Calculated properties

Within PBEsol, a nanosheet of manganese phosphorus trisulfide (MnPS3) (remark: not the ground state) is found to have a largest local spin magnetic moment μ_spin of 3.905 Bohr magnetons.
Within PBEsol, a (100)-oriented orthorhombic AgAuS surface [No. 63] (8.9 Å thick) is found to have a surface energy per unit area of 0.09 J/m^2.
Within PBE, trigonal ordered Hf0.5Zr1.5VRe3 [No. 156] is found to have a density of 13.42 g/cc, a mean NN distance of 2.762 Å, a cell parameter a of 5.306 Å, a unit-cell edge length c of 8.486 Å, a mean nearest-neighbour (NN) distance of hafnium for a coordination number of 16 of 3.119 Å and a mean nearest-neighbour (NN) distance of zirconium for a coordination number of 16 of 3.123 Å.
Within PBEsol, a neutral mercury vacancy in laffittite (AgHgAsS3) (36-atom cell, μi = μi(pure element)) is found to have a ΔEf of 1.93 eV.